gas-phase silylation Cu(hfac)(vtms) + SiH4 → Cu(SiH3)(vtms) + Hhfac, Hhfac: hexafluoroacetylacetone (enol), hfac: hexafluoroacetylacetonate, vtms: vinyltrimethylsilane, SiC5H12 / ωB97X-D3(BJ) / reaction entropy at 298 K and 1 bar: 67.6 J/(mol K) / zero-point contribution to the reaction enthalpy: 7.3 kJ/mol
amorphous Al₂O₃ surface bearing 7.2 OH groups per nm², inhibitor layer of octylphosphonic acid (bound by OctPO3H2 → OctPO3H2*), 1.11 nm² cell, 0.9 molecules per nm² / transition-state theory on r2SCAN+rVV10 (remark: this method missed its lab check on layers' densities and losses; one patch of a glass that a learned potential made; some protons have moved; the slab has a lower form) / log10 of the rate constant of molecular desorption in s⁻¹ (150 °C): -8.8 / log10 of the rate constant of molecular desorption in s⁻¹ (250 °C): -2.8 / log10 of the rate constant of molecular desorption in s⁻¹ (350 °C): 1.3 / log10 of the rate constant of molecular desorption in s⁻¹ (450 °C): 4.2
the aqueous cleavage of the Ge-H bond of Ge(SiH3)F2-H (a cluster model of SiGe) by F⁻, 3 further explicit waters, etchant at 1 mol/L, associative path / ωB97M-V/C-PCM//B3LYP-D4 (remark: this method missed its lab check; the change with temperature is unreliable; ωB97M-V's barriers for Ge and SiGe are far above those from measured etch rates) / log10 of the Eyring rate per bond in s⁻¹ (80 °C, 1 mol/L of etchant): -8.2
the gas-phase dissociative electron attachment e⁻ + EtNH2 → C2H5⁻ + NH2, parent molecule: ethylamine / PBE0-D3(BJ)//ωB97X-D3(BJ) (remark: not checked against measurements) / thermochemical threshold energy at 0 K: 3.87 eV
gas-phase reaction TiCl2(NMe2)2 → TiCl(NMe2)2 + Cl / a collision-limit estimate on r2SCAN-D4//PBE0-D3(BJ) (remark: not checked against measurements) / log10 of an upper bound on the high-pressure rate constant in s⁻¹ (200 °C): -33.8 / log10 of an upper bound on the high-pressure rate constant in s⁻¹ (300 °C): -25.0 / log10 of an upper bound on the high-pressure rate constant in s⁻¹ (400 °C): -18.7
the gas-phase dissociative electron attachment e⁻ + CHCl → CH⁻ + Cl / PBE0-D3(BJ)//ωB97X-D3(BJ) (remark: not checked against measurements; a ground state's spin is unsure) / thermochemical threshold energy at 0 K: 2.73 eV
amorphous In-Ga-Zn oxide (In:Ga:Zn = 1:1:4), O atom (bonded to 1 In, 1 Ga and 2 Zn at 1.84 to 2.11 Å), defect-free, quenched sample 4 / LAK on r2SCAN geometries (remark: such values missed their lab check; a learned potential made the glass) / quadrupole coupling C_Q of ¹⁷O: -1.47 MHz
the Σ61 (954)[-111] symmetric tilt grain boundary in bcc Mo / r2SCAN (remark: this method missed its lab check) / grain boundary energy: 1.51 J/m² / excess volume per area: 0.15 Å
HfCl₄ adsorbed on α-cristobalite SiO₂(101) with 2.4 –OSi(CH3)3 and 2.4 –OH per nm², coverage 0.61 per nm², intact / r2SCAN+rVV10 (remark: not checked against measurements; distant slab atoms move, so it may depend on the cell's size; one of several forms of this termination) / adsorption energy (negative if bound): -0.98 eV
free-standing (001) slab of polar orthorhombic (Pca21) ZrO₂ with 4 cation layers, polar axis c, with 1 × (F⁻ added on the positive face and O replaced by F on the negative face) per 27 Å² cell / r2SCAN+rVV10 (remark: not checked against measurements) / surface energy (mean of both faces, relative to the crystal and free HF and H2O at 0 K): 1.18 J/m2 / energy relative to the bulk monoclinic (P21/c) phase and free HF and H2O at 0 K: 526.1 meV per cation / energy of the crystal that it was cut from relative to the bulk monoclinic (P21/c) phase: 34.8 meV per cation / vacuum level at the polarization's positive face minus that at its negative face: -1.13 eV
baddeleyite-type HfO₂, In replacing Hf (InHf), charge -1, no free-carrier scattering, 1e20 defects/cm³, axes a < b < c / r2SCAN + T-matrix and Boltzmann transport (remark: this method missed its lab check on dopants that give free carriers; the defect's scattering is probably a little low; the host's anharmonic force constants fit less well than usual) / lattice thermal conductivity at 300 K (along a): 12.6 W/(m K) / lattice thermal conductivity at 300 K (along b): 13.9 W/(m K) / lattice thermal conductivity at 300 K (perpendicular to a and b): 10.7 W/(m K)
diamond cubic Si, S–Al complex (SSi–AlSi), charge 0, spin 1/2, about Cs symmetry, nucleus: S with 2 Si at 2.30 Å and 1 Al at 2.43 Å, part of the defect, 2.76 Å from the atom with the most spin / DD-PBE0 on HSE06 geometries / quadrupole coupling eQVzz/h of ³³S: 12.2 MHz / net spin on the atom (in its Voronoi cell): 0.058 electrons
gas-phase reaction In(OMe)3 + NH3 → In(NH2)(OMe)2 + MeOH / transition-state theory on PBE0-D3(BJ) (remark: not checked against measurements; the saddle lies below the separated products; the reactants first form a complex; the barrier from the reactants' complex may be much higher) / log10 of the rate per molecule in s⁻¹ under 100 Pa of the co-reactant (300 °C): 6.8 / log10 of the rate per molecule in s⁻¹ under 100 Pa of the co-reactant (400 °C): 6.2
am-InGaZnO₄, O atom (bonded to 1 Ga and 2 Zn; to 1 In, 1 Ga and 2 Zn without the defect; 2.96 Å from the defect) at an O vacancy holding one H (charge -1; as H on metal; the missing O was bonded to 1 Ga and 2 Zn; nearest metals Ga at 1.7 Å, Zn at 1.9 Å, Zn at 2.1 Å, Ga at 3.2 Å and Ga at 3.6 Å) / r2SCAN (remark: such values missed their lab check; a learned potential made the glass; it may ionize in a larger cell; metals trap two of the electrons, and in HSE06 such forms are almost never as stable as charge +1) / quadrupole coupling C_Q of ¹⁷O: 3.86 MHz / field-gradient asymmetry η: 0.89
W in #229, in tension along [110], other stresses relaxed / r2SCAN (remark: past the first instability in r2SCAN) / shortest W-W distance (among the unstrained crystal's neighbours, at the highest stress): 2.63 Å / longest W-W distance (among the unstrained crystal's neighbours, at the highest stress): 3.58 Å
isolated neutral H–Na atom pair, lowest electronic state found, relative to the separate atoms / scalar-relativistic PBE0 (remark: not checked against measurements) / interaction energy (1.2 Å apart): 0.920 eV / interaction energy (1.3 Å apart): -0.058 eV / interaction energy (1.4 Å apart): -0.742 eV
polar orthorhombic (Pca21) ZrO2 with Sr on 6.25% of the cation sites and compensating vacancies on 3.12% of the O sites, with the dopants filling adjacent cation planes in turn, normal to the polar phase's c axis, stress-free, Zr30Sr2O62 cell / r2SCAN / mean static permittivity (at fixed strain): 28.0 / static permittivity along the long axis a (at fixed strain): 23.5 / static permittivity along b (at fixed strain): 28.2 / static permittivity along the polar axis c (at fixed strain): 32.5
As-substituted 4H-SiC (P63mc, dopant concentration 7.6×10²⁰ cm⁻³, 1.56% of C positions), periodic array of neutral dopants, site beside 4 Si (hexagonal), at the undoped r2SCAN lattice, site symmetry 3m, no spin-orbit coupling / HSE06 on r2SCAN geometries (remark: this method missed its lab check; another form is close in energy, and other methods may prefer it) / calculated change in the band gap on doping (between the host-like band edges): -0.129 eV
pristine Ru(0001), S atom (bonded to 2 O, and to Ru of the surface) of intact adsorbed SO2, coverage 0.99 per nm² / RPBE ΔSCF on r2SCAN+rVV10 geometries (remark: not checked against measurements) / core-level S 2p3/2 binding-energy shift (relative to S bonded to 2 O in gaseous SO2, after adding the adsorbate-free surface's work function): -5.32 eV
amorphous mixed oxide of indium, gallium and zinc in the atomic proportions 5:1:3, O atom (bonded to 2 In and 1 Zn; to 1 In and 2 Zn without the defect; 2.67 Å from the defect) at interstitial H (charge -1; as H on metal; nearest metals Zn at 1.7 Å, In at 1.9 Å, In at 2.9 Å, Zn at 3.1 Å and In at 3.5 Å) / HSE06 on r2SCAN geometries (remark: such values missed their lab check; a learned potential made the glass; usually not the lowest form at this charge; includes a lasting rearrangement of the glass) / quadrupole coupling C_Q of ¹⁷O: 4.79 MHz
zinc-blende BP, Ru replacing B (RuB) / DD-RSH-CAM / emission width at 300 K (hole capture at charge 0): 0.34 eV
an isolated pair of neutral Cs and Lu atoms, lowest electronic state found, relative to the separate atoms / scalar-relativistic LDA (remark: not checked against measurements) / interaction energy (0.9 Å apart): 461.0 eV / interaction energy (1 Å apart): 296.9 eV / interaction energy (1.1 Å apart): 195.4 eV / interaction energy (1.2 Å apart): 131.2 eV / interaction energy (1.3 Å apart): 90.15 eV / interaction energy (1.4 Å apart): 61.88 eV
rock-salt MgO, Hf replacing Mg (HfMg) / r2SCAN with HSE06 band edges / zero phonon line (hole capture at charge +1): 5.66 eV / relaxation energy (hole capture at charge +1): 1.28 eV / mean phonon energy (hole capture at charge +1): 80 meV / lower bound on the Huang Rhys factor (hole capture at charge +1): 16.0 / classical barrier to nonradiative capture (hole capture at charge +1): 3.74 eV / emission width at 300 K (hole capture at charge +1): 0.79 eV
gas-phase reaction Mo(OMe)5 → Mo(OMe)4 + OMe / a collision-limit estimate on PBE0-D3(BJ) (remark: not checked against measurements; a ground state's spin is unsure) / log10 of an upper bound on the high-pressure rate constant in s⁻¹ (200 °C): -14.6 / log10 of an upper bound on the high-pressure rate constant in s⁻¹ (300 °C): -9.0 / log10 of an upper bound on the high-pressure rate constant in s⁻¹ (400 °C): -5.0
bare TiN(100), inhibitor layer of thiophene (bound by thiophene → C4H3S* + ½ H2), 1.78 nm² cell / r2SCAN+rVV10 (remark: this method missed its lab check on layers' densities and losses; its electronic state is in doubt; this layer may not form) / reaction energy per added molecule (from 3.4 to 3.9 per nm²): -0.35 eV / reaction energy per added molecule (from 3.9 to 4.5 per nm²): 0.14 eV
an isolated pair of neutral Te and Ir atoms, lowest electronic state found, relative to the separate atoms / scalar-relativistic LDA (remark: not checked against measurements; lacks spin-orbit coupling, which matters here) / interaction energy (1.2 Å apart): 127.8 eV / interaction energy (1.3 Å apart): 80.81 eV / interaction energy (1.4 Å apart): 49.83 eV / interaction energy (1.5 Å apart): 29.47 eV / interaction energy (1.6 Å apart): 16.27 eV / interaction energy (1.8 Å apart): 2.310 eV
an O vacancy in amorphous In-Ga oxide (In:Ga = 1:1), 180-atom sample no. 7, Fermi level at the conduction band minimum, against ½O2 / HSE06 (relaxed in HSE06) (remark: a learned potential made the glass; not checked against measurements) / formation energy at the most stable site (charge 0): 2.28 eV
aqueous-phase Zr–O bond scission via O-attack of NH₂OH on the ZrO₂ model cluster Zr(OH)₃-OZr(OH)₃, 3 further explicit waters, etchant at 1 mol/L, direct path with no adduct / LC-ωPBE-D3(BJ)/SMD//B3LYP-D4 (remark: this method missed its lab check; the metal has fewer neighbors than in many solids, so may react far more easily than its film; the metal may hold too few waters; ωB97M-V's barriers on metals are below measured ones; forms with a further bridge, which can be much lower, were left out) / Gibbs energy barrier at 25 °C (largest rise from the reactants or any minimum reached first): 50.2 kJ/mol / log10 of the Eyring rate per bond in s⁻¹ (25 °C, 1 mol/L of etchant): 4.0
aqueous [BF2(OH)-OH]⁻, before any attack on the bond shown by the dash / B3LYP-D4/C-PCM / B-O distance (bond to the leaving group): 1.444 Å
an isolated pair of neutral K and Pt atoms, lowest electronic state found, relative to the separate atoms / scalar-relativistic ωB97M-V (remark: not checked against measurements; lacks spin-orbit coupling, which matters here) / interaction energy (1.6 Å apart): 7.932 eV / interaction energy (1.8 Å apart): 1.998 eV / interaction energy (2 Å apart): -0.307 eV / interaction energy (2.2 Å apart): -1.215 eV
B-Ta2O5 in C2/c, As on O's site, on the 8f site with 2 Ta neighbours at a mean 1.92 Å / r2SCAN / distance from the As atom to its nearest neighbour, O (charge +5): 1.70 Å / displacement of the As atom from the lattice site (charge +5): 1.41 Å / distance from the As atom to its nearest neighbour, O (charge +3): 1.79 Å / displacement of the As atom from the lattice site (charge +3): 1.23 Å / distance from the As atom to its nearest neighbour, Ta (charge -1): 2.33 Å / displacement of the As atom from the lattice site (charge -1): 0.87 Å
Li₂AgSn in #216, r2SCAN structure / HSE06 + Boltzmann transport with a constant relaxation time (remark: the same calculation in r2SCAN missed its lab check on Hall coefficients for a constant mean free path) / ordinary weak-field Hall coefficient at 295 K (negative if electron-like): 2.13 ×10⁻¹⁰ m³/C